First-principles data

CaIn2PbBr6 (space group R3), -3% uniaxial strain along [0001] by DFT-r2SCAN -> volume 36.5 Å³/atom